F6 Li1 Rb2 Sc1 (#225) by DFT (r2SCAN) -> ΔH_f -3.60 eV/atom
Al6 H4 Li5 (#166) by r2SCAN+rVV10 -> ΔH_f -0.24 eV/atom
Ac1 Ag1 Bi2 (#129) by r2SCAN+rVV10 -> cell volume per atom 30.0 Å^3/atom
Co1 H5 K2 (#71) by DFT (r2SCAN) -> cell volume per atom 13.9 Å^3/atom
Cd1 Ge5 Te6 (#160), no spin by r2SCAN+rVV10 -> calculated band gap 0.80 eV
Mg3Ir2H5 (Cm) by DFT (r2SCAN) -> net spin moment 0.00 Bohr magnetons per atom
K5 Te3 (#87) by hybrid DFT (HSE06) -> calculated minimum direct band gap 0.93 eV
As2 Ni2 Sr1 (#139) by DFT (r2SCAN) -> ΔH_f -0.73 eV/atom
Ag1 Sb3 Sn1 Te3 (#160) by r2SCAN+rVV10, for the best-conducting or the mean polarisation (remark: above a zero of ε1 at 0.13 eV that is too damped to count) -> first plasmon energy E_p (best-conducting or mean polarisation) 15.58 eV
H1 Li3 Mo1 O5 (#9) by r2SCAN+rVV10 -> ΔH_f -2.10 eV/atom
Rh2 Si2 Y1 (#139) by phonons alone in PBEsol, at 300 K -> electron MFP at 300 K 10.2 nm
Au1 F6 Hg2 Sb1 (#146) by r2SCAN+rVV10 -> smallest principal value of ħω_p 0.12 eV, integrated solar absorptance A_sol of an optically flat surface 39 %, −Re(ε)/Im(ε) at a wavelength of 633 nm 8.01, optical reflectivity at a wavelength of 633 nm 66 %
Ac2 Ga5 Hg2 In1 (#115) by DFT (PBEsol) -> mass per unit volume 9.61 g/cm^3, DOS at E_F 0.20 per eV per atom
Br1 Cl1 Nb1 S2 (#8) by r2SCAN+D4 -> mass per unit volume 4.02 g/cm^3
As3 Be4 K1 (#123) by DFT (r2SCAN) -> calculated minimum direct band gap 1.27 eV
NaYPd2As2 (P63/mmc) by DFT (r2SCAN) -> cell volume per atom 20.6 Å^3/atom